| formula | system | functional | remark | segregation energy from substitutional solution in bulk ruthenium (negative when the solute is bound) [eV] |
|---|---|---|---|---|
| Zr at the (11-24)[1-100] symmetric tilt grain boundary in hcp Ru | substituting on the most compressed Ru site, one solute atom per 0.65 nm² | r²SCAN | this method missed its lab check | -0.08 |